When the reaction 1/2 S2(g) → S(surface) on S-adsorbed Al(111) (θ = 1.2 S/nm², initially adsorbate-free surface) (surface area of 0.83 nm² per cell) is calculated with r²SCAN+rVV10 (remark: this method missed its lab check), the average reaction energy from zero to this coverage is -2.76 eV.

We ran rev-vdW-DF2//r²SCAN+rVV10 on the reaction HBr(g) → HBr(surface, split or whole) on initially bare amorphous HfO2 surface at an adsorbed HBr coverage of 7.5 nm⁻² (surface area of 1.20 nm² per cell) (remark: not checked against measurements; a rebuilt layer, which a real surface needn't reach; one patch of a glass that a learned potential made) and found that its average reaction energy from zero to this coverage is -1.17 eV and its average ΔE of reaction over the coverage range from 5.0 per nm² to the present coverage is -0.69 eV.

When the reaction Br(g) → Br(surface) on initially bare Si0.5Ge0.5(100), with buckled dimers (p(2×2)), after adsorbing 4.9 Br per nm² (surface area of 1.23 nm² per cell) is calculated with HSE06//r²SCAN+rVV10 (remark: r2SCAN+rVV10 missed its lab check on metals; one random arrangement of the alloy), the average reaction energy from zero to this coverage is -3.15 eV.

When the reaction HCl(g) → Cl(surface) + 1/2 H2(g) on Cl-adsorbed W(110) (θ = 7.1 Cl/nm², initially adsorbate-free surface) (surface area of 0.85 nm² per cell) is calculated with rev-vdW-DF2//r²SCAN+rVV10 (remark: r2SCAN+rVV10 missed its lab check), the average reaction energy from zero to this coverage is -1.83 eV.

When the reaction HBr(g) → HBr(surface, split or whole) on initially bare (110)-oriented InP after a surface uptake of 2.0 × 10¹⁴ HBr/cm² (surface area of 1.47 nm² per cell) is calculated with r²SCAN+rVV10 (remark: this method missed its lab check on metals), the average reaction energy from zero to this coverage is -1.87 eV and the average ΔE of reaction over the coverage range from 0.7 per nm² to the present coverage is -1.94 eV.

We ran RPBE//r²SCAN+rVV10 on the reaction HF(g) → HF(surface, split or whole) on HF/Si(100) at a coverage of 1.7 HF per nm², starting from the clean p(2×2) buckled-dimer surface (surface area of 1.18 nm² per cell) (remark: r2SCAN+rVV10 missed its lab check on metals) and found that its average reaction energy from zero to this coverage is -2.56 eV and its average ΔE of reaction over the coverage range from 0.8 per nm² to the present coverage is -2.60 eV.

We ran rev-vdW-DF2//r²SCAN+rVV10 on the reaction NH2(surface) + 1/2 Cl2(g) → Cl(surface) + 1/2 N2(g) + H2(g) on reorganized amorphous Si3N4 surface with NH2 and NH terminations after displacement of 2.6 NH2 nm⁻² by Cl (surface area of 1.16 nm² per cell) (remark: not checked against measurements; its edge-sharing tetrahedra may be unusually reactive; one patch of a glass that a learned potential made) and found that its average reaction energy from zero to this coverage is -0.44 eV.

When the reaction N(surface) + 2 H2O(g) → 2 O(surface) + NH3(g) + 1/2 H2(g) on TiN(100), starting from the clean surface, with 1.4 N per nm² each exchanged for 2 O (surface area of 0.71 nm² per cell) is calculated with RPBE//r²SCAN+rVV10 (remark: not checked against measurements; a rebuilt layer, which a real surface needn't reach), the average reaction energy from zero to this coverage is -1.25 eV.